First-principles data

With r²SCAN+rVV10, we obtain for an unsupported (101) nanosheet comprising 5 cationic layers of t-HfO2 (P42/nmc) ((a, b, c) = (3.6, 3.6, 5.2) Å for indexing, 2:1 F-for-O exchange on both faces, 4 O replaced per face per 45 Å² cell) (remark: not checked against measurements; it may have no barrier to the lower form; only metastable; the k-mesh can miss a band edge) an electron affinity (EA) based on the bulk conduction band edge, averaged over the top and bottom surfaces of 4.62 eV.
Calculations on an unsupported (110) nanosheet comprising 7 cationic layers of orthorhombic Pca21-ZrO2 (polar c axis, bare surfaces) with HSE06 on r²SCAN+rVV10 geometries (remark: not checked against measurements; the k-mesh can miss a band edge) yield an electron affinity from the bulk band edge for the surface with the higher vacuum level of 1.43 eV and an electron affinity (EA) based on the bulk conduction band edge, on the side where the vacuum level is lower of 1.28 eV.
With one-shot HSE06 on r²SCAN+rVV10 orbitals and geometries, we obtain for a free-standing (010) slab of monoclinic (P21/c) Hf0.5Zr0.5O2 with 6 cation layers (alternating Hf and Zr planes, 2 H2O adsorbed per 27 Å² cell on each surface) (remark: not checked against measurements; sensitive to the arrangement of H; the k-mesh can miss a band edge) an electron affinity (EA) based on the bulk conduction band edge, averaged over the top and bottom surfaces of 1.29 eV.
With one-shot HSE06 on r²SCAN+rVV10 orbitals and geometries, we obtain for an isolated slab of 16 cation layers cleaved from bulk rutile TiO2 (P42/mnm) along the (001) plane (bare surfaces) (remark: not checked against measurements; one-shot gaps come out too wide in this compound; the k-mesh can miss a band edge) an average electron affinity (EA) of the top and bottom surfaces of 2.88 eV and a calculated bandgap (counting any surface states) of 3.9 eV.